DFT results

Task: estimate the r2SCAN result for Nd2ZnSi3 (P6/mmm).
Answer: formation energy from the elements -0.74 eV atom⁻¹

Q: What does linear response in PBEsol give for NbCaN2 (R-3m, No. 166)?
A: The total EPC strength is 1.18.

Task: estimate the Boltzmann equation in r2SCAN+U result for MoVFeO7 (P-1, No. 2).
Answer: coherence fraction κ_C/κ_L at 300 K (r2SCAN+U, BTE) 35.80 % and mean relative phonon linewidth at 300 K (BTE, r2SCAN+U) 5.53 %

Q: What does phonons at Γ and the response to a field (r2SCAN+rVV10) give for SnGe4Te4Se (R3m, No. 160) (temperature: 600, bands: hse06, carriers: holes, doping: 19)?
A: The DC dielectric constant specified in the AMSET settings is 84.1 and the effective polar-optical-phonon (POP) energy is 19 meV.